tetragonal SrAl2Te4 (space group P4/nbm, No. 125)
functional: PET-OMAD-S (machine-learned potential)
elastic constant C44: 17.80 GPa
Poisson's ratio (Hill average): 0.235
longitudinal speed of sound in a polycrystal: 3.144 km/s
transverse speed of sound in a polycrystal: 1.851 km/s
elastic Debye temperature: 192.6 K